Calculated properties

WMnYRbO6 (P21, no. 4) by r2SCAN+U -> avg. Bader vol. (Rb) 24.6 Å^3, avg. Bader vol. (Y) 12.0 Å^3, avg. Bader vol. (Mn) 12.4 Å^3, avg. Bader vol. (W) 8.8 Å^3, avg. Bader vol. (O) 14.0 Å^3
double perovskite YBa2SbO6 by r2SCAN meta-GGA -> avg. Bader vol. (Ba) 22.8 Å^3, avg. Bader vol. (Y) 11.8 Å^3, avg. Bader vol. (Sb) 8.7 Å^3, avg. Bader vol. (O) 14.0 Å^3
GaZnCuNb (Pmmm, no. 47) by r2SCAN meta-GGA -> avg. Bader vol. (Nb) 14.9 Å^3, avg. Bader vol. (Cu) 14.0 Å^3, avg. Bader vol. (Zn) 13.8 Å^3, avg. Bader vol. (Ga) 15.4 Å^3
RhGaAl (I4mm) by r2SCAN meta-GGA -> avg. Bader vol. (Rh) 21.2 Å^3, avg. Bader vol. (Ga) 14.4 Å^3, avg. Bader vol. (Al) 6.4 Å^3
KAuPuSe3 (Cmcm) by r2SCAN+rVV10 -> avg. Bader vol. (K) 21.0 Å^3, avg. Bader vol. (Au) 23.8 Å^3, avg. Bader vol. (Pu) 19.6 Å^3, avg. Bader vol. (Se) 31.9 Å^3
Al8Fe4Sc (I4/mmm, no. 139) by r2SCAN meta-GGA -> avg. Bader vol. (Sc) 11.6 Å^3, avg. Bader vol. (Fe) 21.6 Å^3, avg. Bader vol. (Al) 10.8 Å^3
Nb3SIBr6 (P3m1, no. 156) by r2SCAN+rVV10 -> avg. Bader vol. (Nb) 14.0 Å^3, avg. Bader vol. (S) 25.6 Å^3, avg. Bader vol. (I) 35.6 Å^3, avg. Bader vol. (Br) 30.5 Å^3
YBO2Se (Cmc21, no. 36) by r2SCAN meta-GGA -> avg. Bader vol. (Y) 14.1 Å^3, avg. Bader vol. (B) 1.6 Å^3, avg. Bader vol. (O) 16.5 Å^3, avg. Bader vol. (Se) 39.4 Å^3
GaZr2(PO4)3 (R-3c) by r2SCAN meta-GGA -> avg. Bader vol. (Ga) 25.6 Å^3, avg. Bader vol. (Zr) 10.0 Å^3, avg. Bader vol. (P) 2.8 Å^3, avg. Bader vol. (O) 17.0 Å^3
BaNi3V2O10H2 (R-3m, no. 166) by r2SCAN+U -> avg. Bader vol. (Ba) 25.6 Å^3, avg. Bader vol. (Ni) 8.5 Å^3, avg. Bader vol. (V) 7.5 Å^3, avg. Bader vol. (O) 14.0 Å^3, avg. Bader vol. (H) 1.4 Å^3
In2Mg8Sb (C2/m, no. 12) by r2SCAN meta-GGA -> avg. Bader vol. (Mg) 12.3 Å^3, avg. Bader vol. (In) 48.5 Å^3, avg. Bader vol. (Sb) 53.7 Å^3
TaRuPd2 (P4/mmm) by r2SCAN meta-GGA -> avg. Bader vol. (Ta) 12.8 Å^3, avg. Bader vol. (Ru) 15.9 Å^3, avg. Bader vol. (Pd) 15.5 Å^3